DFT results

At the EAM (force field) level, Ta5W intermetallic (space group #10) shows a cell volume per atom of 18 Å^3/atom.
According to HSEsol, HfZrSnC (hafnium zirconium tin carbide) (space group #164) has a D(E) averaged from about 0.2 eV below to about 0.2 eV above EF of 0.283 states/eV per atom.
At the DFT-LDA level, Cs2CaMgF6 (cesium calcium magnesium fluoride) (space group #225) shows a cell volume per atom of 16 Å^3/atom.
According to DFT (PBEsol), Ag4LiI5 (silver lithium iodide) (space group #166) (constrained to the Na4LiI5 lattice) (remark: without LO-TO splitting) has a highest Γ-point phonon frequency of 183 cm-1.